Computed values

Crystal, System, Theory, Remark, Nuclear quadrupole interaction constant C_Q(¹¹⁵In) [MHz]
low-density amorphous InGaZnO4 (5.24 g/cm³), "In atom (bonded to 5 O; 3.84 Å from the defect) at interstitial H (charge +1; as a hydroxyl; nearest metals Zn at 2.7 Å, Zn at 2.7 Å, Zn at 2.7 Å, Zn at 3.5 Å and In at 3.8 Å)", HSE06 on r2SCAN geometries, "such values missed their lab check, which had only other elements; a learned potential made the glass", 233